r2SCAN meta-GGA run on O at an interstitial site in a-InGaZnO4, mean of the values at the individual sites (remark: a learned potential made the glass; not checked against measurements; it may sooner change its charge at some sites; a lower hop is often missed) finished: lowest single-hop barrier (charge -2, the spare oxide ion moves on) = 0.89 eV
HISS run on oxygen vacancy in amorphous indium–silicon–zinc oxide (In:Si:Zn atomic ratio 3:1:2), mean of the values at the individual sites (remark: a learned potential made the glass; not checked against measurements) finished: lowest single-hop barrier (charge +2, the vacancy moves) = 0.82 eV
HSE06 hybrid DFT run on oxygen vacancy in amorphous indium–gallium–zinc oxide (In:Ga:Zn atomic ratio 1:3:2), average over 4 sites, each O site surrounded by 1 In + 2 Ga (remark: a learned potential made the glass; not checked against measurements) finished: lowest single-hop barrier (charge +2, the vacancy moves) = 0.71 eV